DFT results

[rVV10] Ge₃SeS₅ (R3): computed minimum direct band gap = 0.452 eV
[r2SCAN0] RhLaF₆ (R-3): computed minimum direct band gap = 5.737 eV
[hybrid DFT (HSE06)] AlGa₂PN₂ (Imm2): computed minimum direct band gap = 1.064 eV
[HISS] CClN (Pmmn): computed minimum direct band gap = 8.181 eV
[DFT (LDA)] AgNCO (P21/m) (remark: doubtful: it relaxed to a cell whose proportions differ from the given one's by over 8%): computed minimum direct band gap = 3.397 eV
[hybrid DFT (HSE06)] CdY2O4 (Cmcm): computed minimum direct band gap = 4.366 eV
[DFT (r2SCAN)] Al₃P₂N (I-4m2): computed minimum direct band gap = 1.301 eV
[hybrid DFT (HSE06)] Pb5SSe4 (R3m): computed minimum direct band gap = 1.937 eV, m_h* (harmonic average over directions) = 0.578 m_0
[DD-RSH-CAM] Ag₃CoC₆N₆ (P-31m): computed minimum direct band gap = 7.049 eV
[hybrid DFT (HSE06)] Zn2SiO4 (Cmmm): computed minimum direct band gap = 3.838 eV; vs lab value: Zn2SiO4 (willemite, R-3): band gap 5.4 eV
[CAM-B3LYP] hexagonal diamond Si (P63/mmc), -0.75% biaxial strain in the (0001) plane: computed minimum direct band gap = 4.671 eV, strain energy = 1.988 meV atom⁻¹, mean in-plane normal stress in the tension-positive convention = -1.961 GPa; vs lab value: unstrained Si (Fd-3m): smallest direct gap 3.4 eV (298 K, at Γ)
[evGW0@PBEsol] Ga₂Ca₃O₆ (I4/mmm), at 9 GPa: computed minimum direct band gap = 4.880 eV
[HISS] ordered Hg₀.₇₅Mg₀.₂₅S (P-43m): computed minimum direct band gap = 1.746 eV
[r2SCAN0] hexagonal La₂O₃ (P-3m1), uniaxial strain ε = -1.5% along [1-100]: computed minimum direct band gap = 6.489 eV, strain energy = 1.111 meV atom⁻¹, uniaxial tensile stress (negative in compression) = -1.722 GPa; vs lab value: La2O3 (C-form, Ia-3): optical gap 5.6 eV (film, onset of strong absorption, UV absorption edge)
[HISS] InLuSe₂ (R3m): computed minimum direct band gap = 2.490 eV
[hybrid DFT (HSE06)] AgCNS (C2/c), +1.5% shear strain between [010] and [100]: computed minimum direct band gap = 3.927 eV, strain energy = 0.139 meV atom⁻¹, σ_shear = 0.156 GPa